First-principles data

According to DFT-PBEsol, KAgZn3O4 (space group Cm) (remark: without LO-TO splitting) has a highest-frequency Γ mode without LO–TO splitting of 580 cm-1.